La2Ga2Al in C2/m, No. 12; r2SCAN; product of resistivity and electron mean free path along the least favourable axis 69.1 ×10⁻¹⁶ Ω m²
LaAcNi2Sb2 in P-3m1, No. 164; r2SCAN; product of resistivity and electron mean free path along the least favourable axis 92.5 ×10⁻¹⁶ Ω m²
Zr2Ti3Co4 in P21/c; r2SCAN; product of resistivity and electron mean free path along the least favourable axis 30.1 ×10⁻¹⁶ Ω m²
Pt5Au in C2/m, No. 12; r2SCAN; product of resistivity and electron mean free path along the least favourable axis 8.16 ×10⁻¹⁶ Ω m²